At the rev-vdW-DF2//r2SCAN+rVV10 level, Mo(CO)6 adsorbed on a full inhibitor layer of 1,2,4-triazole (bound by triazole → C2H3N3*; 2.7 per nm²), less one molecule per cell, on bare W(110) surface (1.48 nm² cell) (remark: not checked against measurements) shows an E_ads of the molecule (negative = bound) of -4.53 eV.

According to HSE06-D3(BJ)//r2SCAN+rVV10, H2O adsorbed on a full inhibitor layer of (dimethylamino)trimethylsilane (bound by SiMe3(NMe2) + H* → SiC3H9* + C2H7N; 0.7 per nm²) on methyl-terminated amorphous SiO₂ with residual OH (2.8 Si-CH₃ and 1.4 OH per nm²), a model of SiOCH (1.45 nm² cell) (remark: r2SCAN+rVV10 missed its lab check on layers' densities and losses; one patch of a glass that a learned potential made; the slab may have a lower form) has an E_ads of the molecule (negative = bound) of -0.30 eV.

At the optB88-vdW//r2SCAN+rVV10 level, RuO4 adsorbed on a-Si₃N₄ with 4.3 F/nm² and 4.3 NH/nm² (1.16 nm² cell) (remark: not checked against measurements; one patch of a glass that a learned potential made; the slab has a lower form) shows an E_ads of the molecule (negative = bound) of -0.62 eV.

At the r2SCAN+rVV10 level, (cyclopentadienyl)tris(dimethylamido)hafnium adsorbed on a full inhibitor layer of pivalic acid (bound by tBuCOOH → C5H9O2* + ½ H2; 3.8 per nm²), less one molecule per cell, on bare Ru(0001) surface (1.57 nm² cell) (remark: not checked against measurements) shows an E_ads of the molecule (negative = bound) of -0.75 eV.

At the rev-vdW-DF2//r2SCAN+rVV10 level, CF3C2H4SH adsorbed on amorphous Al₂O₃ surface with an OH density of 7.2 nm⁻² (1.11 nm² cell) (remark: not checked against measurements; one patch of a glass that a learned potential made; the slab has a lower form) shows an E_ads of the molecule (negative = bound) of -0.85 eV.

At the rev-vdW-DF2//r2SCAN+rVV10 level, bis(ethylcyclopentadienyl)ruthenium adsorbed on a full inhibitor layer of ethanol (bound by EtOH → C2H5O* + ½ H2; 6.7 per nm²) on pristine TiN(100) (1.78 nm² cell) (remark: not checked against measurements) shows an E_ads of the molecule (negative = bound) of -0.55 eV.

At the r2SCAN+rVV10 level, hexamethyldisilazane adsorbed on bare Mo(110) surface (1.12 nm² cell) shows an E_ads of the molecule (negative = bound) of -1.08 eV.

According to HSE06-D3(BJ)//r2SCAN+rVV10, bis(cyclopentadienyl)dimethylhafnium adsorbed on a full inhibitor layer of acetylacetone (enol) (bound by Hacac + OH* → C5H7O2* + H2O; 3.3 per nm²), less one molecule per cell, on amorphous HfO₂ surface with an OH density of 6.7 nm⁻² (1.19 nm² cell) (remark: not checked against measurements; one patch of a glass that a learned potential made) has an E_ads of the molecule (negative = bound) of -0.69 eV.

At the rev-vdW-DF2//r2SCAN+rVV10 level, PCl3 adsorbed on bare Si(100), with buckled dimers (p(2×2)) (1.18 nm² cell) (remark: this method missed its lab check on desorption) shows an E_ads of the molecule (negative = bound) of -0.92 eV.

At the r2SCAN+rVV10 level, hexanethiol adsorbed on bare Cu(111) (0.88 nm² cell) (remark: crowded by its periodic images) shows an E_ads of the molecule (negative = bound) of -1.39 eV.